DFT-r2SCAN gives S at a vacancy trap on the Al sublattice of tetragonal Al₂Cu (I4/mcm) (S with 4 Al and 2 Cu neighbors) (remark: not checked against measurements) a vacancy trapping energy of interstitial sulfur neglecting zero-point energy (positive when trapping is favorable) of 1.29 eV and a vacancy trapping energy of interstitial sulfur with zero-point correction (positive when trapping is favorable) of 1.31 eV. r2SCAN+rVV10 on rescaled r2SCAN geometries predicts that one sulfur atom captured by a single vacancy in cubic Ir (Fm-3m) (S coordinated by 8 Ir) (remark: not checked against measurements; the small cell strains the interstitial, raising its energy) has a vacancy trapping energy of interstitial sulfur neglecting zero-point energy (positive when trapping is favorable) of 4.42 eV and a trapping energy of interstitial sulfur at the vacancy (positive if trapping is favourable, including r2SCAN zero-point energy) of 4.47 eV.